Simulation summary

## C3Ti2V2 [C2/m, no. 12]
OFR2 results
remark: doubtful: it includes the strain energy of another functional's geometry
formation energy per atom: -0.85 eV/atom

## 1T-titanium(IV) sulfide
rSCAN results
remark: doubtful: it includes the strain energy of another functional's geometry
formation energy per atom: -1.52 eV/atom
measured: formation enthalpy -97.3 kcal/mol (α, 298 K)

## HgIn4Sb4S [R3m]
PBEsol results
formation energy per atom: -0.09 eV/atom

## Nb2MoCo [P4/mmm]
LDA results
remark: doubtful: it includes the strain energy of another functional's geometry
formation energy per atom: -0.05 eV/atom

## Ni3Ru2 [Immm, no. 71]
r2SCAN results
remark: doubtful: it includes the strain energy of another functional's geometry
formation energy per atom: 0.15 eV/atom

## AlMg6Zn [Amm2, no. 38]
MACE-MPA-0 (machine-learned potential) results
formation energy per atom: -0.01 eV/atom

## Ge3Nb4 [I4/mmm, no. 139]
PBEsol results
formation energy per atom: -0.35 eV/atom

## Ti2V4MoWSi4 [Cm]
r2SCAN results
formation energy per atom: -0.26 eV/atom

## CsKMg4Na2P4 [I4mm, no. 107]
WC results
remark: doubtful: it includes the strain energy of another functional's geometry
formation energy per atom: -0.66 eV/atom

## BaRh3Sn2 [P6/mmm, no. 191]
PBEsol results
formation energy per atom: -0.55 eV/atom

## Ge6SSeTe4 [P-3m1, no. 164]
MACE-MPA-0 (machine-learned potential) results
formation energy per atom: -0.12 eV/atom

## Al5Co [P-62m, no. 189]
SevenNet-0 (machine-learned potential) results
formation energy per atom: -0.17 eV/atom